{"compound": "tetragonal ZnSi₂As₂", "space_group": "I4₁/amd, #141", "method": "DFT-HSE06", "HSE06 Fermi surface complexity factor for electrons": 0.8, "effective mass m* of electrons along the axis of smallest mass from the HSE06 hybrid functional [mₑ]": 0.12, "effective mass m* of electrons along the axis of largest mass from the HSE06 hybrid functional [mₑ]": 0.23, "min[E_CB2(k) − E_CB1(k)] for k near the CBM (HSE06) [eV]": 0.21, "assured Nv*K* for electrons (HSE06)": 0.8, "assured m*_DOS,e (HSE06) [mₑ]": 0.12}
{"compound": "hexagonal Al₅C₃N", "space_group": "P6₃/mmc, #194", "method": "DFT-HSE06", "HSE06 Fermi surface complexity factor for electrons": 3.4, "effective mass m* of electrons along the axis of smallest mass from the HSE06 hybrid functional [mₑ]": 0.30, "effective mass m* of electrons along the axis of largest mass from the HSE06 hybrid functional [mₑ]": 0.59, "min[E_CB2(k) − E_CB1(k)] for k near the CBM (HSE06) [eV]": 0.06, "assured Nv*K* for electrons (HSE06)": 3.4, "assured m*_DOS,e (HSE06) [mₑ]": 0.82}
{"compound": "BeGaAsTe", "space_group": "P3m1", "method": "DFT-HSE06", "HSE06 Fermi surface complexity factor for electrons": 1.7, "effective mass m* of electrons along the axis of smallest mass from the HSE06 hybrid functional [mₑ]": 0.12, "effective mass m* of electrons along the axis of largest mass from the HSE06 hybrid functional [mₑ]": 1.55, "min[E_CB2(k) − E_CB1(k)] for k near the CBM (HSE06) [eV]": 0.46, "assured Nv*K* for electrons (HSE06)": 1.7, "assured m*_DOS,e (HSE06) [mₑ]": 0.24}
{"compound": "orthorhombic GeSeS", "space_group": "Pmmn, #59", "method": "DFT-HSE06", "HSE06 Fermi surface complexity factor for electrons": 1, "effective mass m* of electrons along the axis of smallest mass from the HSE06 hybrid functional [mₑ]": 0.16, "effective mass m* of electrons along the axis of largest mass from the HSE06 hybrid functional [mₑ]": 0.27, "min[E_CB2(k) − E_CB1(k)] for k near the CBM (HSE06) [eV]": 0.82, "assured Nv*K* for electrons (HSE06)": 1, "assured m*_DOS,e (HSE06) [mₑ]": 0.21}
{"compound": "triclinic Ge₄SeS₃", "space_group": "P1̄, #2", "method": "DFT-HSE06", "HSE06 Fermi surface complexity factor for electrons": 7.3, "effective mass m* of electrons along the axis of smallest mass from the HSE06 hybrid functional [mₑ]": 0.39, "effective mass m* of electrons along the axis of largest mass from the HSE06 hybrid functional [mₑ]": 0.72, "min[E_CB2(k) − E_CB1(k)] for k near the CBM (HSE06) [eV]": 0.02, "assured Nv*K* for electrons (HSE06)": 3.3, "assured m*_DOS,e (HSE06) [mₑ]": 0.76}
{"compound": "InGeSe", "space_group": "R-3m", "method": "DFT-HSE06", "HSE06 Fermi surface complexity factor for electrons": 0.9, "effective mass m* of electrons along the axis of smallest mass from the HSE06 hybrid functional [mₑ]": 0.08, "effective mass m* of electrons along the axis of largest mass from the HSE06 hybrid functional [mₑ]": 0.08, "min[E_CB2(k) − E_CB1(k)] for k near the CBM (HSE06) [eV]": 0.87, "assured Nv*K* for electrons (HSE06)": 0.9, "assured m*_DOS,e (HSE06) [mₑ]": 0.08}
{"compound": "rhombohedral ZnSiCO", "space_group": "R3m, #160", "method": "DFT-HSE06", "HSE06 Fermi surface complexity factor for electrons": 1.1, "effective mass m* of electrons along the axis of smallest mass from the HSE06 hybrid functional [mₑ]": 0.22, "effective mass m* of electrons along the axis of largest mass from the HSE06 hybrid functional [mₑ]": 0.42, "assured Nv*K* for electrons (HSE06)": 1.1, "assured m*_DOS,e (HSE06) [mₑ]": 0.33, "min[E_CB2(k) − E_CB1(k)] for k near the CBM (HSE06, up to 5 eV) [eV]": 4.94}
{"compound": "monoclinic Zr₂OS₃", "space_group": "P2₁/m, #11", "method": "DFT-HSE06", "HSE06 Fermi surface complexity factor for electrons": 6.3, "effective mass m* of electrons along the axis of smallest mass from the HSE06 hybrid functional [mₑ]": 0.33, "effective mass m* of electrons along the axis of largest mass from the HSE06 hybrid functional [mₑ]": 19.39, "min[E_CB2(k) − E_CB1(k)] for k near the CBM (HSE06) [eV]": 0.00, "assured Nv*K* for electrons (HSE06)": 4.5, "assured m*_DOS,e (HSE06) [mₑ]": 2.36}
{"compound": "ZnGa2GeN4", "space_group": "I-42m", "method": "DFT-HSE06", "HSE06 Fermi surface complexity factor for electrons": 1, "effective mass m* of electrons along the axis of smallest mass from the HSE06 hybrid functional [mₑ]": 0.20, "effective mass m* of electrons along the axis of largest mass from the HSE06 hybrid functional [mₑ]": 0.21, "min[E_CB2(k) − E_CB1(k)] for k near the CBM (HSE06) [eV]": 1.41, "assured Nv*K* for electrons (HSE06)": 1, "assured m*_DOS,e (HSE06) [mₑ]": 0.20}
{"compound": "hexagonal InSiPS", "space_group": "P6₃mc, #186", "method": "DFT-HSE06", "HSE06 Fermi surface complexity factor for electrons": 21.3, "effective mass m* of electrons along the axis of smallest mass from the HSE06 hybrid functional [mₑ]": 0.28, "effective mass m* of electrons along the axis of largest mass from the HSE06 hybrid functional [mₑ]": 1.93, "min[E_CB2(k) − E_CB1(k)] for k near the CBM (HSE06) [eV]": 0.00, "assured Nv*K* for electrons (HSE06)": 21.3, "assured m*_DOS,e (HSE06) [mₑ]": 3.02}
{"compound": "hexagonal GaInS₂", "space_group": "P6₃mc, #186", "method": "DFT-HSE06", "HSE06 Fermi surface complexity factor for electrons": 0.9, "effective mass m* of electrons along the axis of smallest mass from the HSE06 hybrid functional [mₑ]": 0.20, "effective mass m* of electrons along the axis of largest mass from the HSE06 hybrid functional [mₑ]": 0.24, "min[E_CB2(k) − E_CB1(k)] for k near the CBM (HSE06) [eV]": 0.51, "assured Nv*K* for electrons (HSE06)": 0.9, "assured m*_DOS,e (HSE06) [mₑ]": 0.20}
{"compound": "hexagonal SiP", "space_group": "P6₃/mmc, #194", "method": "DFT-HSE06", "HSE06 Fermi surface complexity factor for electrons": 5.6, "effective mass m* of electrons along the axis of smallest mass from the HSE06 hybrid functional [mₑ]": 0.25, "effective mass m* of electrons along the axis of largest mass from the HSE06 hybrid functional [mₑ]": 1.75, "min[E_CB2(k) − E_CB1(k)] for k near the CBM (HSE06) [eV]": 0.00, "assured Nv*K* for electrons (HSE06)": 5.6, "assured m*_DOS,e (HSE06) [mₑ]": 1.12}
{"compound": "rhombohedral AlZnY₂SiAsO₂", "space_group": "R3m, #160", "method": "DFT-HSE06", "HSE06 Fermi surface complexity factor for electrons": 6.2, "effective mass m* of electrons along the axis of smallest mass from the HSE06 hybrid functional [mₑ]": 0.22, "effective mass m* of electrons along the axis of largest mass from the HSE06 hybrid functional [mₑ]": 1.27, "min[E_CB2(k) − E_CB1(k)] for k near the CBM (HSE06) [eV]": 0.67, "assured Nv*K* for electrons (HSE06)": 6.2, "assured m*_DOS,e (HSE06) [mₑ]": 1.05}
{"compound": "monoclinic Sm₅CsTe₈", "space_group": "C2/m, #12", "method": "DFT-HSE06", "remark": "without spin-orbit coupling", "HSE06 Fermi surface complexity factor for electrons": 1.8, "effective mass m* of electrons along the axis of smallest mass from the HSE06 hybrid functional [mₑ]": 0.22, "effective mass m* of electrons along the axis of largest mass from the HSE06 hybrid functional [mₑ]": 1.68, "min[E_CB2(k) − E_CB1(k)] for k near the CBM (HSE06) [eV]": 0.31, "assured Nv*K* for electrons (HSE06)": 1.7, "assured m*_DOS,e (HSE06) [mₑ]": 0.68}
{"compound": "Ag2MgTe2", "space_group": "P-3m1", "method": "DFT-HSE06", "HSE06 Fermi surface complexity factor for electrons": 6.4, "effective mass m* of electrons along the axis of smallest mass from the HSE06 hybrid functional [mₑ]": 0.22, "effective mass m* of electrons along the axis of largest mass from the HSE06 hybrid functional [mₑ]": 0.24, "min[E_CB2(k) − E_CB1(k)] for k near the CBM (HSE06) [eV]": 1.85, "assured Nv*K* for electrons (HSE06)": 2.5, "assured m*_DOS,e (HSE06) [mₑ]": 0.37}